First-principles data

Within ωB97X-D3(BJ), gaseous YH3⁻ (doublet, anion of: yttrium trihydride) is found to have a Hirshfeld charge on the Y atom of -0.07 e, a Hirshfeld charge on each H atom of -0.31 e, a Hirshfeld spin population on the Y atom of 0.96 and a Hirshfeld spin population on each H atom of 0.01.